Within DFT (r2SCAN), TiGeSi2O8 (Pm) is found to have a lattice constant a of 4.337 Å, a lattice constant b of 2.787 Å and a lattice constant c of 8.768 Å. Within r²SCAN+D3(BJ)-ATM, the (001) surface of Sr2ZnO3 (C2/c) (5.9 Å film) is found to have a calculated band gap of 2.35 eV. Li2PbGeSe4 (#121) was studied in DFT (r2SCAN), where its formation energy equals -0.86 eV/atom. Within DFT (r2SCAN), Al3GaC3 (#6) is found to have a volume of 11.6 Å³/atom. Within DFT (r2SCAN), neutral interstitial Cl in RbLiCl2 (#129) (32-site supercell) is found to have a net spin moment of the cell of 1 μB and a largest spin moment on one atom of 0.511 μB. Within HISS, the La2LuScO6(11-20) surface (#187) (7.5 Å thick film) is found to have an electron affinity of 1.20 eV. Within TASK, a Ta dopant on a W site in WN2 (#227) (1/8 substitution) (remark: doubtful) is found to have a net spin moment of the cell of 0.183 μB and a largest spin moment on one atom of 0.019 μB. Within DFT (r2SCAN), a (10-10) thin film of Fe2Ge (~11 Å thick, outermost Fe replaced by Co) is found to have a net magnetic moment of 1.49 μB/atom.